First-principles data

With PET-OMat-S (machine-learned potential), we obtain for La3Y5Ge3Se5 [Cm] a volume of 26.7 Å³ per atom.
With r2SCAN, we obtain for GaB4As4Sb [I-4] a volume of 16.1 Å³ per atom.